compound  symmetry  functional  result
TbNi2Si2  I4/mmm  r²SCAN  shear modulus G 78 GPa; elastic modulus 200 GPa
Cr5B3  I4/mcm  G0W0 from r²SCAN  inelastic lifetime τ of 2 eV electrons in the G0W0 approximation 3.23 fs; electron inelastic mean free path λ at 2 eV in the G0W0 approximation 0.5 nm; electron inelastic mean free path λ at 5 eV in the G0W0 approximation 0.3 nm; quasihole lifetime at 2 eV from one-shot GW 7.8 fs; G0W0 hole inelastic mean free path at 2 eV 1.3 nm